Calculated properties

Within a mean-field microkinetic model on r2SCAN+rVV10//rev-vdW-DF2 (worse than guessing on published processes), Rh-on-Rh(111) thermal ALD with (C2H5C5H4)Rh(CO)2 dosed before N2H4 in each cycle (doses: 10 Pa for 2 s then 100 Pa for 10 s, with 5 s purges) (remark: this model missed its lab check; the model has no sink for the precursor's carbon, so any that stays limits growth; the slab's lower magnetic state isn't used; no growth of Rh, with solid C favoured; that may be false, as this functional puts deposition too far uphill) is found to have a net Rh gain per ALD cycle at a substrate temperature of 300 °C of 0.0077 atoms/nm².